We ran r2SCAN-D4//ωB97X-D3(BJ) on dissociative electron ionisation of isolated InCl(OH$_2$) (products: InCl, H$_2$O⁺, 2 e⁻) (remark: not checked against measurements) and found that its thermochemical threshold at 0 K is 12.75 eV.
When the aqueous equilibrium [MoO2(OH)2(H2O)] + C2H5NO2 ⇌ [MoO2(C2H4NO2)(OH)(H2O)] + H2O (ligand, in any protonation state: acetohydroxamate) is calculated with r2SCAN-D4/SMD//B3LYP-D4 with 12 explicit outer waters (remark: not checked against measurements, and ωB97M-V/SMD's mean absolute error on binding constants is 1.8 log units), the log K at 25 °C is 9.8.
We ran rev-vdW-DF2 on the reaction HCHO* → CH2* + O* on Si-terminated hexagonal MoSi2(10-11) and found that its C-O bond length in the transition state (breaking bond) is 2.15 Å, its imaginary frequency of the transition state (magnitude, rigid slab) is 397 cm-1, its net Bader charge of the adsorbate at the transition state is -1.77 e and its ZPE(TS) − ZPE(reactant state) is -0.09 eV.
We ran ωB97X-D3(BJ) on the reactant complex of the gas-phase abstraction Ni(acac)2 + H → Ni(CH3C(O)CHC(CH2)O)(acac) + H2 (quartet; acac: acetylacetonate) and found that its C-H internuclear distance for the bond broken in going from reactants to products is 1.10 Å, its carbon-hydrogen bond order from Mayer analysis for the bond that the reaction breaks is 0.95, its H–H distance (bond formed in the reaction) is 3.52 Å and its bond order (Mayer) of the H-H bond created by the reaction is 0.00.
When Si dangling bond with two N and one O back bonds near the Si(001)/Si$_2$N$_2$O interface (3.4 Å into the amorphous Si2N2O from interface 2, total charge 0, reaction: Si• + H2 → Si-H + H) is calculated with r2SCAN+rVV10 (remark: one path at one site in one model; the released atom ends up bonded, not free; not checked against measurements), the relative energy of the initial state (zero: separated neutral dangling bond and H$_2$ gas molecule) is 0.22 eV, the E$_{TS}$ relative to neutral DB + H$_2$(g) is 1.01 eV and the ΔE(∞), reactants and products each at infinite separation is 0.96 eV.
When an In atom (bonded to 7 O at 2.12 to 2.56 Å) in amorphous In-Ga mixed oxide with a molar In-to-Ga ratio of 1:1 (defect-free, quenched sample 1) is calculated with HSE06 on r2SCAN geometries (remark: such values missed their lab check, which had only other elements; a learned potential made the glass), the ¹¹⁵In NQCC (C_Q) is 116 MHz.
We ran LAK on r2SCAN geometries on an O atom (bonded to 2 In and 1 Ga at 1.83 to 2.17 Å) in In-Ga-Zn oxide (amorphous, 4:1:1 metal atomic ratio) (defect-free, quenched sample 4) (remark: such values missed their lab check; a learned potential made the glass) and found that its oxygen-17 quadrupolar coupling C_Q is 4.46 MHz.
We ran r2SCAN+rVV10 on acetic acid adsorbed on bare α-MoO3(010) (coverage 0.77 per nm², intact) and found that its adsorbate net charge from Bader analysis is 0.02 e and its adsorption-induced change in vacuum level, ΔE$_{vac}$ is -0.43 eV.
We ran scalar-relativistic r2SCAN on the Be + Cr system (two neutral atoms in free space) (lowest electronic state found, classical scattering by the repulsive part of the potential, Be striking Cr at rest, by laboratory energy) (remark: not checked against measurements) and found that its S$_n$ at 117 eV is 50.1 eV Å², its S$_n$ at 352 eV is 79.1 eV Å², its S$_n$ at 1173 eV is 108 eV Å² and its S$_n$ at 3520 eV is 125 eV Å².
When the reaction CH3C(CH2)NH2* → CH2C(CH2)NH2* + H* on Cu(111) is calculated with harmonic transition-state theory on optB88-vdW//rev-vdW-DF2 (remark: the same calculation in rev-vdW-DF2 missed its lab check on barriers), the log10 of the rate constant of the forward reaction in s⁻¹ at 200 °C is 0.7, the log10 of the rate constant of the forward reaction in s⁻¹ at 300 °C is 2.7, the log10 of the rate constant of the forward reaction in s⁻¹ at 400 °C is 4.1, the lg(k$_{rev}$/s⁻¹) at 300 °C, site-normalised, unit coverages is 7.1 and the log10 of the reactive sticking probability at 300 °C is -6.3.
When a surface O atom (bonded to 3 Hf; 2.8 Å below the surface's top heavy atom; one of 9 alike) of chlorinated monoclinic HfO2(-111), with 2.3 terminal Cl and 6.9 bridging Cl per nm² is calculated with r2SCAN ΔSCF on r2SCAN+rVV10 geometries (remark: its lab check passed, but had no case like this), the O 1s core-electron binding energy (CEBE) relative to vacuum after calibration to a single measured line is 536.71 eV, the O 1s binding energy shift relative to the substrate peak is -0.34 eV, the O 1s core-level shift excluding final-state screening, relative to the same line of the substrate is -0.33 eV and the final-state term of ΔE$_B$(O 1s) relative to the substrate peak is -0.01 eV.
We ran HSE06 on r2SCAN geometries on an O atom (bonded to 3 In; 3.86 Å from the defect) at interstitial H (charge -1; as H on metal; nearest metals In at 1.9 Å, In at 1.9 Å, In at 2.7 Å, In at 2.7 Å and In at 3.4 Å) in amorphous form of In$_2$O$_3$ (remark: such values missed their lab check; a learned potential made the glass; usually not the lowest form at this charge; includes a lasting rearrangement of the glass) and found that its oxygen-17 quadrupolar coupling C_Q is 4.90 MHz.
We ran HSE06//r2SCAN+rVV10 on the reaction O(surface) + Cl2(g) → 2 Cl(surface) + 1/2 O2(g) on initially bare (110) surface of rutile TiO$_2$ after exchanging 1.7 oxygen atoms per square nanometer for 2 chlorine atoms apiece (1.15 nm² cell) (remark: not checked against measurements; a rebuilt layer, which a real surface needn't reach; sensitive to the slab's thickness) and found that its average reaction energy from zero to this coverage is -0.29 eV.
When inward diffusion of B at the Ta(110) surface (1.6 B atoms/nm², from its most stable site on the surface to that up to 2.15 Å deep) is calculated with RPBE + harmonic transition-state theory on rescaled rev-vdW-DF2 geometries and vibrations (remark: not checked against measurements), the log10 k (k in s⁻¹) at 200 °C is 2.3, the log10 k (k in s⁻¹) at 300 °C is 4.2 and the log10 k (k in s⁻¹) at 400 °C is 5.5.
We ran r2SCAN+rVV10 on Na adatom on a free-standing 1H-MoSe$_2$ monolayer with two neighbouring V_Se2 column vacancies, top and bottom Se missing in each (at the transition state for passing through) and found that its sheet deformation energy is 0.89 eV.
When the reaction HF(g) → HF(surface, split or whole) on hydroxylated wurtzite ZnO(0001), with 5.6 bridging OH per nm², after adsorbing 0.9 HF per nm² (1.08 nm² cell) is calculated with RPBE//r2SCAN+rVV10 (remark: not checked against measurements; a rebuilt layer, which a real surface needn't reach; the polar slab has an unscreened field), the average reaction energy from zero to this coverage is -1.38 eV.
We ran LAK on r2SCAN geometries on an H atom (neighbours In at 1.83 Å (which has 3 O), In at 1.97 Å (5 O); nearest O at 2.67 and 2.69 Å) at an O vacancy holding one H (charge +1; as H on metal; the missing O was bonded to 2 In and 1 Zn; nearest metals Zn at 2.1 Å, In at 2.1 Å, In at 2.1 Å, Ga at 3.0 Å and Zn at 3.5 Å) in amorphous InGaZnO4 (cooled at 3 K/ps) (remark: such values missed their lab check, which had only other elements; a learned potential made the glass) and found that its ²H quadrupolar coupling constant (C_Q) is 0.063 MHz and its asymmetry parameter η of the electric field gradient tensor is 0.23.
We ran RPBE on a single platinum adatom on one pseudomorphic layer of Pt on Ru(0001) (remark: not checked against measurements; the added element's arrangement is assumed) and found that its surface migration energy by the hopping mechanism, easiest direction is 0.164 eV.
We ran r2SCAN meta-GGA on the Be$_{Al}$ defect in α-Al$_2$O$_3$ (charge +1, C1 but nearly C3 symmetry, local vibrational mode: the highest of 2) (remark: its lab check passed, but had no case like this; may lie within the host's longitudinal optical band) and found that its harmonic vibrational frequency is 917 cm-1.
When intact Si–Si bond close to the SiO$_2$/Si(001) interface (0.2 Å into the amorphous SiO2 from interface 2, total charge 0, reaction: Si-Si + HCl → Si-Cl + H-Si) is calculated with HISS + transition-state theory with a kT/h prefactor (remark: one path at one site in one model; an end point may not be fully relaxed; more than one step, with one saddle converged; not checked against measurements), the base-10 logarithm of the zero-point-corrected forward rate in s⁻¹ at 125 °C is -22.8 and the base-10 logarithm of the zero-point-corrected forward rate in s⁻¹ at 400 °C is -8.0.
We ran RPBE//r2SCAN+rVV10 on the reaction H(g) + NH2* → NH* + H2(g) (abstraction by a radical) at a surface C atom at a step's edge on stepped 4H-SiC(0001) surface with bilayer steps, H-terminated except at the reaction site (a neighbouring C bears H, 2.62 nm² cell) (remark: not checked against measurements) and found that its ΔE$_{rxn}$ from the separated reactants to the separated products is -0.74 eV.
We ran LDA on r2SCAN+rVV10 geometries on the 180° (100) domain wall of tetragonal BaTiO$_3$ (at -2.5% biaxial strain across the polar axis) (remark: not checked against measurements) and found that its areal energy density of the domain wall is 29.5 mJ/m².
When gaseous MoBr4⁻ (quartet, anion of: molybdenum tetrabromide) is calculated with r2SCAN-D4//ωB97X-D3(BJ) (remark: the doublet is spin-contaminated, so the true gap may differ much), the electronic energy of the S = 1/2 state relative to the S = 3/2 state is 0.50 eV.
We ran r2SCAN on PBEsol geometries on randomly placed Pt atoms on Si sites in PtSi (Pnma) (3.0 per 100 lattice sites, or 6% of the Si sites) (remark: the perfect host distorts too) and found that its density of states at the Fermi level is 0.23 states/(eV atom).
We ran vdW-DF2 on HfCp2Cl2 adsorbed on bare TiN(100) (coverage 0.86 per nm², intact) (remark: the same calculation in r2SCAN+rVV10 missed its lab check) and found that its ΔE$_{ads}$ (negative means binding) is -0.91 eV.
We ran r2SCAN+rVV10 on the F_O defect at the (11-20) 180° domain wall in R3c LiNbO$_3$ (the Y wall, charge +1, defect at (0.625, 0.875, 0.25) of the non-polar parent's rhombohedral cell, one defect per 82 Å² of wall) and found that its shortest bond length of F at its most favorable position at the domain wall is 1.99 Å, its F Bader charge at the energetically favoured wall site is -0.84 e, its shortest bond length of F in the energetically favoured domain is 2.03 Å and its Bader partial charge of the fluorine atom in its preferred domain is -0.82 e.
When gaseous AlOF (name: fluorooxoaluminium) is calculated with ωB97X-D3(BJ), the d(Al–O) is 1.592 Å, the d(Al–F) is 1.635 Å and the θ(F–Al–O) is 180 °.
When the P$_{i}$ defect in rutile MgF$_2$ is calculated with DD-RSH-CAM (remark: a lower state may be missing; a further charge may be stable; this method missed its lab check), the highest stable charge q is 5 e and the lowest stable charge state q is -3 e.
We ran HSE06 hybrid DFT on As on Si's site next to F on O's site in alpha-quartz SiO2 (P3221) (charge -1, spin 1/2, about C1 symmetry, nucleus: O with 2 Si at 1.60 to 1.61 Å, 3.45 Å from the atom with the most spin) (remark: this charge is never the stable one) and found that its site-projected net spin of p character (PAW sphere) is 0.003 electrons.
When bis(ethylcyclopentadienyl)ruthenium adsorbed on a-Si$_3$N$_4$ with an areal density of 4.3 per nm² for NH$_2$ and 4.3 per nm² for NH (1.16 nm² cell, gas at 10 Pa) is calculated with transition-state theory on r2SCAN+rVV10 (remark: not checked against measurements; crowded by its periodic images; one patch of a glass that a learned potential made; the slab has a lower form), the log10 θ$_{mol}$,eq (fractional, non-reactive) at 250 °C is -5.7.
We ran r2SCAN+rVV10 on pseudomorphic Pd on Re(0001) (2 monolayers) and found that its workfunction is 5.35 eV, its minimum first-layer–substrate Re distance is 2.69 Å, its Bader atomic charge averaged over the first layer is -0.12 e, its unsigned Hirshfeld spin moment per atom in the outermost layer is 0.00 μ_B and its surface d-band center vs. E$_F$, top layer is -1.82 eV.
We ran optB88-vdW//rev-vdW-DF2 on Ta(CH$_3$O)$_2$(a) → Ta(CH$_3$O)(a) + CH$_3$O(a) at the Si-terminated TaSi$_2$(10-12) surface (remark: the same calculation in rev-vdW-DF2 missed its lab check) and found that its reaction barrier measured from the adsorbed reactant is 0.13 eV.